Within r²SCAN+rVV10, the band of the Hf-N stretch of N bonded to two C and Hf (mixed with the rock of CH3 bonded to C; skeletal bend at N bonded to two C and Hf; the higher in wavenumber of 2 such; one mode per cell) at the reacting site before the step O-H* + O-Hf(NEtMe)3* → (O)2Hf(NEtMe)2* + HNEtMe (earlier: Hf(NEtMe)4 binds at O-H and loses NEtMe as HNEtMe) on amorphous SiO₂ surface with 4.1 OH groups per nm² (1.5 nm² cell) (remark: one small patch, and a learned potential made the glass) is found to have a mean bond distance of the stretching bonds of 2.008 Å, a Cartesian IFC between the bonded atoms in the bond direction of 20.1 eV/Å² and a share of the assigned vibration in the band of 29 %.
The band of the C-C stretch of CH3 bonded to C (mixed with the rock of CH3 bonded to C; one mode per cell) at the reacting site after the step N-H* + Hf(NEtMe)4 → N-Hf(NEtMe)3* + HNEtMe on β-Si3N4(0001) with 6.0 NH2 and 6.0 NH per nm² (1.5 nm² cell) was studied in DFT-PBEsol (remark: the product may have lower forms), where its mean bond distance of the stretching bonds equals 1.528 Å.
Within rev-vdW-DF2, the band of the As-H stretch of AsH2 bonded to Ge (the lower in wavenumber of 2 such; one mode per cell) at the reacting site after the step AsH3(g) → AsH2* + H* (at neighbouring atoms of two dimers in one row (bare Ge and bare Ge)) on clean (2 × 1) Si(001) surface (2.4 nm² cell) (remark: the product may have lower forms) is found to have a mean bond distance of the stretching bonds of 1.543 Å.